Computed values

r2SCAN+SOC run on Ta₂Ru intermetallic (space group P3̄m1, No. 164), Nb(Ta) defect (next to 5 Ru and 3 Ta), sublattice concentration 1/24 (remark: doubtful: it includes the strain energy of another functional's geometry) finished: substitution energy = 0.19 eV
HSE06 hybrid DFT run on Mg2Cd4Se5Te (space group P1), As substituting for Se (site 5 of 5), 1 in 20 finished: substitution energy = 2.72 eV
DFT (PBEsol) run on Sc₃O (scandium oxide) (space group R3̄c, No. 167), Lu(Sc) defect, sublattice concentration 1/24 finished: substitution energy = 0.23 eV
r2SCAN meta-GGA run on Ca2PdIn (space group P4/mmm), Cd substituting for In, 1 in 8 finished: substitution energy = 0.29 eV
PET-MAD-S 1.6 (machine-learned potential) run on NaIrPb₂O₆ (sodium iridium lead oxide) (space group R3, No. 146), In(Pb) defect (site 1 of 2), sublattice concentration 1/6 finished: substitution energy = -1.14 eV
MS0 run on TaWS₂Se₂ (space group P3m1, No. 156), Sb(W) defect, sublattice concentration 1/4 (remark: doubtful: it includes the strain energy of another functional's geometry) finished: substitution energy = 4.02 eV
r2SCAN meta-GGA run on stannite Cu2CdSnSe4 (space group I-42m), Rh substituting for Sn, 1 in 4 finished: substitution energy = 1.43 eV
DFT (PBEsol) run on TaMo₃Ge₇Si (space group Pm, No. 6), Mn(Mo) defect (next to 9 Ge), sublattice concentration 1/6 finished: substitution energy = 0.72 eV
DFT-LDA run on InBi (space group P-6m2), Sn substituting for In, 1 in 18 (remark: doubtful) finished: substitution energy = 0.10 eV
rev-vdW-DF2 run on MoRh4 (space group C2/m), W substituting for Mo, 1 in 6 (remark: doubtful: it includes the strain energy of another functional's geometry) finished: substitution energy = -0.14 eV
MACE-MPA-0 (machine-learned potential) run on CoCu₂Al₄ intermetallic (space group C2/m, No. 12), Ni(Cu) defect, sublattice concentration 1/10 finished: substitution energy = -0.73 eV
HSE06 hybrid DFT run on Pt₂Ni₂Cu₂Al₉ intermetallic (space group P3̄m1, No. 164), Zn(Al) defect (next to 6 Ni), sublattice concentration 1/27 finished: substitution energy = 0.86 eV